Calculated properties

PBEsol predicts that HgBiAs (P3m1) has an elastic modulus C$_{13}$ of 28.75 GPa, an elastic modulus C$_{33}$ of 44.32 GPa, an elastic modulus C$_{44}$ of 17.39 GPa, a Poisson's ratio (Voigt–Reuss–Hill average) of 0.311, a polycrystalline longitudinal elastic wave velocity v$_l$ of 2.410 km s⁻¹ and a transverse sound velocity v$_t$ of the polycrystalline aggregate of 1.263 km s⁻¹.
PBEsol predicts that tetragonal HfPt$_2$Au (P4/mmm) has an elastic modulus C$_{13}$ of 147.3 GPa, an elastic modulus C$_{33}$ of 399.8 GPa, an elastic modulus C$_{44}$ of 85.55 GPa and a Poisson's ratio (Voigt–Reuss–Hill average) of 0.347.